| crystal | symmetry | functional | result |
|---|---|---|---|
| CoRhAl6 | P-6m2 | r2SCAN | calculated density 4.63 g/cm³; decomposition energy (negative if stable) 14 meV atom⁻¹; atomisation energy per atom 4.49 eV per atom; N(EF) 0.16 per eV per atom |
| As1 Cu3 Mo3 S3 | #148 | r2SCAN | shear modulus G 53 GPa; E 138 GPa |
| Be1 P2 Rb4 | #166 | r2SCAN+rVV10 | formation energy per atom -0.49 eV per atom |
| MgTi2N3 | Immm | r2SCAN | calculated density 4.70 g/cm³; decomposition energy (negative if stable) 4 meV atom⁻¹; atomisation energy per atom 5.94 eV per atom; N(EF) 0.26 per eV per atom |